First-principles data

## BiSbSeTe2 (C2/m, #12), 2D slab, 1L
r²SCAN+D3(BJ) results
average distance from each atom to its closest neighbor: 2.962 angstrom
out-of-plane distance between the outermost atoms: 7.163 angstrom
lattice constant a: 4.234 angstrom
lattice constant b: 7.354 angstrom

## Sb3N5 (Cmcm), (001) surface, 5.2 Å film
GGA-PBEsol results
average distance from each atom to its closest neighbor: 2.012 angstrom
film thickness measured between the outermost atomic centers: 3.332 angstrom
minimum atomic pair distance r_min: 1.939 angstrom

## (111) L12 PtFe3 surface, slab thickness = 8.6 Å
GGA-PBE results
average distance from each atom to its closest neighbor: 2.612 angstrom
film thickness measured between the outermost atomic centers: 6.459 angstrom
minimum atomic pair distance r_min: 2.584 angstrom

## (0001) hexagonal Y2O3 surface (P-3m1, #164), slab thickness = 5.8 Å
GGA-PBEsol results
average distance from each atom to its closest neighbor: 2.265 angstrom
film thickness measured between the outermost atomic centers: 4.162 angstrom
minimum atomic pair distance r_min: 2.195 angstrom

## ZnTa2S4 (P-3m1, #164), 2D slab, 1L
PBE+D3(BJ) results
average distance from each atom to its closest neighbor: 2.476 angstrom
out-of-plane distance between the outermost atoms: 9.259 angstrom
lattice constant a: 3.371 angstrom

## (110) half-Heusler NiTiSi surface, slab thickness = 7.9 Å
GGA-PBE results
average distance from each atom to its closest neighbor: 2.339 angstrom
film thickness measured between the outermost atomic centers: 5.896 angstrom
minimum atomic pair distance r_min: 2.306 angstrom

## (100) ordered GaP0.5As0.5 surface (C2/m, #12), slab thickness = 13.1 Å
GGA-PBE results
average distance from each atom to its closest neighbor: 2.395 angstrom
film thickness measured between the outermost atomic centers: 11.68 angstrom
minimum atomic pair distance r_min: 2.238 angstrom

## Hg2SSe (P3m1), (11-20) surface, 8.5 Å film
GGA-PBEsol results
average distance from each atom to its closest neighbor: 2.505 angstrom
film thickness measured between the outermost atomic centers: 6.989 angstrom
minimum atomic pair distance r_min: 2.464 angstrom

## (010) ordered NiGe0.5Si0.5 surface (Pmn21, #31), slab thickness = 5.3 Å
GGA-PBE results
average distance from each atom to its closest neighbor: 2.346 angstrom
film thickness measured between the outermost atomic centers: 4.567 angstrom
minimum atomic pair distance r_min: 2.287 angstrom

## Bi3SbTe6 (Cm, #8), 2D slab, number of layers: 2
PBE+D3(BJ) results
average distance from each atom to its closest neighbor: 3.062 angstrom
out-of-plane distance between the outermost atoms: 17.69 angstrom
average interlayer spacing: 10.15 angstrom

## (100) Fe2SrAs2 surface (I4/mmm, #139), slab thickness = 4.0 Å
GGA-PBE results
remark: doubtful
average distance from each atom to its closest neighbor: 2.444 angstrom
film thickness measured between the outermost atomic centers: 3.467 angstrom
minimum atomic pair distance r_min: 2.284 angstrom

## (001) PtIrSi2 surface (P21/m, #11), slab thickness = 18.1 Å
GGA-PBEsol results
average distance from each atom to its closest neighbor: 2.396 angstrom
film thickness measured between the outermost atomic centers: 16.69 angstrom
minimum atomic pair distance r_min: 2.375 angstrom